Calculated properties

| Compound | Symmetry | Case | Theory | Remark | Result |
|---|---|---|---|---|---|
| diamond cubic silicon | - | substitutional Au (Au_Si), q = +1 | PBEsol | rough, as its electronic state depends on the k-points | distance from Au to Si (the 4 nearest Si) 2.41 Å |
| zinc-blende Ge0.5Si0.5 | F-43m | Au-for-Ge substitution (Au_Ge), ordered model, q = -1 | r2SCAN | rough, as its electronic state depends on the k-points | distance from Au to Si (the 3 nearest Si) 2.38 Å; distance from Au to Si (the 4th nearest Si) 2.39 Å |